compound; system; theory; remark; transition-state Si–H bond length for the bond being broken [Å]; imaginary frequency of the transition state (magnitude, rigid slab) [cm⁻¹]; net Bader charge of the adsorbate at the transition state [e]; zero-point energy contribution to the forward activation barrier [eV]
decomposition of Si2H6* to SiH3SiH2* + H* over silicon-terminated Mo3Si(110) with preadsorbed fluorine (17.7 atoms/nm²); 1.35 nm² cell; rev-vdW-DF2; "the surface itself rearranges; the layer rearranges into a higher form than its reference, and a lower one may exist"; 2.47; 561; -0.09; 0.00
the reaction SiH3N(CH3)2* → SiH2N(CH3)2* + H* on Si-terminated PtSi(011) (axes b < a < c) precovered with 6.3 Cl per nm²; 1.58 nm² cell; rev-vdW-DF2; -; 2.17; 259; 0.39; 0.01
Si3H8* → SiH3SiH2SiH2* + H* over Si-terminated CoSi2(111) in the presence of 0.7 iPr-DAD per nm²; 1.49 nm² cell, iPr-dad: 1,4-diisopropyl-1,4-diazabutadiene; rev-vdW-DF2; -; 1.62; 217; -0.12; -0.09
decomposition of SiH3CH3* to SiH2CH3* + H* over silicon-terminated TaSi2(10-12) with preadsorbed tantalum (17.7 atoms/nm²); 1.53 nm² cell; rev-vdW-DF2; "the layer has a lower arrangement that the search missed; further bonds break past the saddle"; 2.23; 182; -1.13; -0.03